| Formula | Space group | Case | Method | Remark | Mean in-plane stress σ∥ (positive = tensile) [GPa] |
|---|---|---|---|---|---|
| Mo2STe3 | No. 156 | (0001) biaxial strain, ε = +2% | rev-vdW-DF2 | - | 3.046 |
| Li2TaNbO6 | No. 148 | +2% biaxial (0001) strain at constant perpendicular cell length | GGA-PBEsol | - | 5.827 |
| W3MoO12 | No. 99 | (001) biaxial strain, ε = +0.8% | GGA-PBE | - | 3.299 |
| Ba2SrTi3O9 | No. 65 | +2% biaxial (001) strain at constant perpendicular cell length | r²SCAN | - | 7.737 |
| cubic antiperovskite Cu3PdN | - | (110) biaxial strain, ε = +3% | WC | doubtful | 7.661 |
| CdZnSn2O6 | No. 146 | (10-10) biaxial strain, ε = -1.5% | LDA | - | -3.575 |
| willemite-II Si3N4 | I-43d | -1% biaxial strain in the (111) plane | GGA-PBE | - | -6.135 |
| CuTaS3 | No. 62 | (001) biaxial strain, ε = +2% | GGA-PBEsol | doubtful | 2.264 |
| Cd3HgTe4 | Cm | +2% biaxial strain in the (100) plane, other dimensions held | GGA-PBEsol | - | 1.742 |
| CdSnO3 | R32 | +3% biaxial strain in the (11-20) plane | GGA-PBE | - | 4.917 |
| Ge2Ga2Te5 | No. 164 | (0001) biaxial strain, ε = +2.4% | rVV10 | - | 1.291 |
| RuNi | No. 166 | (0001) biaxial strain, ε = +1.6% | LDA | doubtful | 9.507 |
| rhombohedral LaAlO3 | R-3c | +2% biaxial strain in the (0001) plane, other dimensions held | GGA-PBEsol | - | 8.891 |
| GaAlSb2 | C2/m | +1% biaxial strain in the (001) plane | r²SCAN | - | 1.299 |
| La2YLuO6 | No. 14 | (001) biaxial strain, ε = +3% | GGA-PBE | - | 6.535 |
| YGaN2 | No. 156 | (0001) biaxial strain, ε = +2.4% | GGA-PBE | - | 3.152 |
| BaSrHf2O6 | No. 123 | (001) biaxial strain, ε = -1.5% | r²SCAN | - | -6.648 |
| In5PAs2Sb2 | No. 8 | -3.6% biaxial (010) strain at constant perpendicular cell length | GGA-PBEsol | - | -5.073 |
| Ge3Si | No. 156 | (0001) biaxial strain, ε = +2.4% | AM05 | - | 3.667 |
| 14H-SiC | - | +1.5% biaxial (10-10) strain at constant perpendicular cell length | r²SCAN | - | 8.475 |
| Sr2HfRuO6 | No. 123 | (100) biaxial strain, ε = -0.8% | GGA-PBE | - | -2.578 |
| CdZn9 | Amm2 | -1.5% biaxial strain in the (001) plane | GGA-PBEsol | - | -0.805 |
| CuSe | No. 63 | +1.6% biaxial (001) strain at constant perpendicular cell length | GGA-PBEsol | doubtful | 3.329 |
| PrNi2B2C | I4/mmm | -1.2% biaxial strain in the (110) plane | GGA-PBEsol | - | -4.029 |
| Sc2TaVO8 | I-4 | -1.5% biaxial strain in the (001) plane | r²SCAN | - | -6.613 |
| Sc4InN5 | No. 87 | -2.4% biaxial (100) strain at constant perpendicular cell length | GGA-PBE | - | -12.75 |
| CdZnO2 | No. 8 | (001) biaxial strain, ε = -3% | GGA-PBE | - | -3.710 |
| SnGeS2 | No. 8 | (001) biaxial strain, ε = +1.5% | r²SCAN | doubtful: it relaxed to a cell whose proportions differ from the given one's by over 8% | 0.592 |
| 4H-Ge | No. 194 | (0001) biaxial strain, ε = +2% | PW91 | - | 2.560 |
| Ca3In2As4 | No. 58 | +3% biaxial (010) strain at constant perpendicular cell length | GGA-PBEsol | - | 3.062 |
| α-SnO | - | (001) biaxial strain, ε = +3% | rev-vdW-DF2 | - | 4.384 |
| Zn3TeO6 | No. 146 | (0001) biaxial strain, ε = -3.6% | GGA-PBEsol | - | -13.06 |